## Ge(100)-(2×1), with one Cl on each dimer atom, after adsorbing 6.3 O per nm², reaction O(g) → O(surface), 1.28 nm² cell
HSE06//r2SCAN+rVV10 results
remark: r2SCAN+rVV10 missed its lab check on metals; a rebuilt layer, which a real surface needn't reach
ΔEr averaged over coverage from 0 to this value: -4.99 eV